DFT results

Ruddlesden–Popper Sr3Ti2O7, magnesium incorporated on the titanium sublattice by the study of a defect (r2SCAN, against HSE06's band edges, with one trapped carrier's self-interaction removed) → defect's formation energy in mid-gap, under the growth that favours it 0.25 eV
MgBeSn2P4 (I-4, #82), copper incorporated on the magnesium sublattice by the study of a defect (r2SCAN, against HSE06's band edges) → defect's formation energy in mid-gap, under the growth that favours it 0.35 eV, defect's formation energy in mid-gap on its cheapest site, under the growth that favours it 0.35 eV
silicon triboride (Imma, #74), beryllium incorporated on the boron sublattice by the study of a defect (r2SCAN, against HSE06's band edges) → defect's formation energy in mid-gap, under the growth that favours it 2.52 eV
M'-YTaO4 (P2/c), Mo on Ta's site by the study of a defect (r2SCAN, against HSE06's band edges) → defect's formation energy in mid-gap, under the growth that favours it -0.30 eV
AgZn3InS5 (P1, #1), interstitial copper by the study of a defect (r2SCAN, against HSE06's band edges) → defect's formation energy in mid-gap, under the growth that favours it 1.09 eV, interstitial's formation energy in mid-gap, from its element 0.83 eV
zircon (ZrSiO4), interstitial selenium by the study of a defect (r2SCAN, against HSE06's band edges) → defect's formation energy in mid-gap, under the growth that favours it 7.56 eV, interstitial's formation energy in mid-gap, from its element 7.56 eV
CdIn4As4S (R3m), interstitial F by the study of a defect (r2SCAN+rVV10, against HSE06's band edges) → defect's formation energy in mid-gap, under the growth that favours it 0.49 eV, interstitial's formation energy in mid-gap, from its element -3.05 eV
Ag2CdSiTeS3 (Cm, #8), germanium incorporated on the tellurium sublattice by the study of a defect (r2SCAN, against HSE06's band edges) → defect's formation energy in mid-gap, under the growth that favours it 1.55 eV